DFT results

[r2SCAN ΔSCF] amorphous SiO2 between Ru(0001) electrodes with 1.1 more O per nm², Ru atom (bonded to 11 Ru at 2.55 to 2.75 Å; 2.6 Å from the defect's centre; 2.1 Å into the electrode from the electrode's outer plane) at a Ru vacancy (4.2 Å into the electrode from the electrode's outer plane) in a stack (remark: atoms' shifts narrowly missed their lab check; one small model of the interface): change in the same atom's Ru 3d binding energy on introducing the defect = -0.15 eV